Simulation summary

DFT (PBE) predicts that CeOS (F-43m) (remark: without LO-TO splitting) has a top optical phonon of 310 cm⁻¹.
PBE+D3(BJ) predicts that TaW3Se5Te3 (Pm) (+1.5% uniaxial strain along [100], other dimensions held) (remark: doubtful: the cell may not be fully relaxed) has a density of states within about 0.4 eV of the Fermi level of 0.299 states/eV per atom, an energy relative to the unstrained cell of 2.669 meV/atom and a uniaxial stress, positive in tension of 2.271 GPa.
DFT (PBEsol) gives LaAgSb2 (P4/nmm) a volume of 25.5 Å³ per atom.
HSE06 hybrid DFT predicts that Y3ScO6 (R3) has a calculated smallest direct gap of 6.261 eV.
DFT (PBEsol) predicts that BiRuTi2O6 (R3) has an energy of formation of -2.00 eV per atom.
DFT (PBE) predicts that ZnHfO3 (R3c) has an elastic constant C33 of 238.0 GPa, an elastic constant C44 of 74.93 GPa, a Poisson's ratio (Hill average) of 0.297, a longitudinal speed of sound in a polycrystal of 5.717 km/s, a transverse speed of sound in a polycrystal of 3.073 km/s and an elastic Debye temperature of 448.0 K.
DFT (PBEsol) gives LiLaPbP2 (Pmmm) a volume of 21.3 Å³ per atom.
DFT (PBEsol) gives ZnCuTe2 (P4/mmm) an energy of formation of -0.06 eV per atom.
DFT (PBEsol) predicts that ordered W0.5Mo0.5O3 (P4/mmm) has an energy of formation of -2.02 eV per atom.
PET-MAD-S 1.6+D3(BJ) (machine-learned potential) predicts that In2GaN3 (Cm) (+2.4% uniaxial strain along [001], other dimensions held) has an energy relative to the unstrained cell of 6.039 meV/atom and a uniaxial stress, positive in tension of 5.702 GPa.
PET-OMat-S (machine-learned potential) predicts that PdNiGeSi (Pm) has a lowest optical phonon at the zone centre (negative if imaginary) of 91.14 cm⁻¹.
PET-MAD-S 1.6+D3(BJ) (machine-learned potential) predicts that Cd2Zn2Se2TeS (P3) has a shear modulus (Hill average) of 19.12 GPa, a Young's modulus (Hill average) of 51.37 GPa, a highest zone-centre vibration of the computed cell of 289.1 cm⁻¹ and an energy relative to the P3m1 order of -19.10 meV/atom.